(110)-oriented intermetallic PtAuAgZn surface [P4mm, No. 99], 4.1 Å thick film; optB88-vdW; WF: 4.87 eV
(101)-oriented intermetallic Sc5RhAg4 surface [P4/mmm, No. 123], 6.5 Å thick film; HSE06; WF: 3.26 eV
intermetallic NbRhAl2, (110)-cut slab, roughly 8 angstroms thick, using the ordered phase's crystallographic axes, outermost aluminum atoms replaced by ruthenium; vdW-DF3-opt1; WF: 5.00 eV
intermetallic IrCo, (010)-cut slab, approximately 8 Å in thickness, {0001}-oriented in the parent hexagonal frame, nickel in place of the outermost cobalt; PBEsol; WF: 5.46 eV
yttrium indium carbide (Y6In2C) [Fm-3m, No. 225], (111) slab, 11.2 Å thick film; HISS; WF: 3.75 eV
iron cobalt silicide (FeCoSi) [P-62m, No. 189], (10-10) slab, 10.1 Å thick film; HISS (remark: doubtful: the run may have ended in a false, metastable or unconverged electronic or spin state); WF: 4.28 eV
Mg3PtAu2 [P4/mmm], (101) surface, 9.1 Å film; TASK; WF: 3.40 eV
lanthanum iron aluminum carbide (La2Fe2Al2C) [C2/m, No. 12], (010) slab, 4.2 Å thick film; PBEsol; WF: 3.56 eV
platinum palladium silicide (PtPdSi4) [R-3m, No. 166], (11-20) slab, 4.1 Å thick film; r2SCAN; WF: 4.55 eV
(010)-oriented intermetallic AuNi3Sn3 surface [Cm, No. 8], 6.0 Å thick film; r2SCAN; WF: 4.58 eV
Nb2W2Mo3 [C2/m], (001) surface, 14.1 Å film; SG4; WF: 3.74 eV
(100)-oriented intermetallic Pd8Au surface [I4/mmm, No. 139], 8.3 Å thick film; HSEsol; WF: 4.74 eV
NiCu8 [I4/mmm], (001) surface, 7.1 Å film; HSE06; WF: 4.39 eV
La8PtAu2, (110) film, about 10 Å thick (on the ordered crystal's own axes); r2SCAN; WF: 2.76 eV
HfZr5In4 [P4/mmm], (110) surface, 6.6 Å film; HISS; WF: 3.97 eV
(10-10)-oriented hexagonal FeNiGe surface, 10.4 Å thick film; PBEsol (remark: not the ground state); WF: 4.92 eV
intermetallic Zr2TiCu, (110)-cut slab, about 11 Å thick, with silver in place of the outermost copper; PBEsol; WF: 4.00 eV
Ti4Ru5Sn [P4/mmm], (110) surface, 8.7 Å film; r2SCAN+D3(BJ)-ATM; WF: 4.52 eV
(10-11)-oriented intermetallic In6Al7 surface [R-3m, No. 166], 4.8 Å thick film; PBEsol; WF: 4.26 eV
Sc3Hf2ZrN6 [C2/m], (010) surface, 14.3 Å film; r2SCAN; WF: 2.56 eV
(100)-oriented intermetallic Nb6VPd surface [I4/mmm, No. 139], 6.9 Å thick film; optB88-vdW; WF: 4.63 eV
(110)-oriented intermetallic Au5In2 surface [C2/c, No. 15], 9.6 Å thick film; mBEEF (remark: doubtful: the cells may differ in a second way, such as a distortion that only some of them made, so their differences needn't come from the stated change); WF: 4.80 eV
(10-11)-oriented intermetallic Ag2Cu5 surface [R-3m, No. 166], 11.5 Å thick film; vdW-DF2; WF: 4.86 eV
Pd6AuZn2, (010) film, about 11 Å thick ({001} on the underlying tetragonal axes); HSE06; WF: 4.88 eV